HSE predicts that interstitial H near the a-HfO2/a-SiO2 interface (z = 2.1 Å into a-SiO2 (z = 0 at interface 1), nearest bonded atoms 1 O at q = +1, 1 Hf and 1 Si at q = -1) (remark: one site in one model; not converged with the cell's size; its depth differs with its charge; this method missed its lab check; includes rebonding) has a mass-weighted displacement ΔQ between the charge states (+1/-1) of 17.1 amu^½ Å.
RPBE + dilute-defect thermodynamics predicts that Hf on Al's site paired with interstitial Al in Al3Hf (space group I4/mmm) (lowest such form found, D022 structure) (remark: not checked against measurements) has an effective (Arrhenius) formation energy at 300 °C (stoichiometric crystal) of 1.96 eV, an effective (Arrhenius) formation energy at 300 °C (0.2 at.% excess Al) of 3.43 eV and an effective (Arrhenius) formation energy at 300 °C (0.2 at.% excess Hf) of 1.23 eV.
r2SCAN ΔSCF on r2SCAN+rVV10 geometries gives a C atom (in C11H13Hf; bonded to 3 H and Hf) of the adsorbed product of the step O-H* + HfCp2Me2 → O-Hf(C5H5)2Me* + CH4 on (101) face of alpha-cristobalite SiO2 carrying 4.9 hydroxyls per square nanometre as single silanols (at a coverage of 0.61/nm²) (remark: not checked against measurements; the product may have lower forms) a core-level C 1s binding-energy shift (relative to C bonded to 3 H and Hf in gaseous HfCp2Me2) of 0.41 eV, an initial-state part of the C 1s shift (relative to C bonded to 3 H and Hf in gaseous HfCp2Me2) of 1.06 eV and a final-state (screening) part of the C 1s shift (relative to C bonded to 3 H and Hf in gaseous HfCp2Me2) of -0.65 eV.
harmonic transition-state theory on RPBE//rev-vdW-DF2 predicts that dissociation of adsorbed SiHF into adsorbed SiH and an adsorbed F atom on Si-terminated IrSi(011) (axes b < a < c) has a log10 of the forward rate constant in s⁻¹ (200 °C) of 8.1, a log10 of the forward rate constant in s⁻¹ (300 °C) of 8.8, a log10 of the forward rate constant in s⁻¹ (400 °C) of 9.4 and a log10 of the backward rate constant in s⁻¹ (300 °C, per site at unit coverages) of 7.7.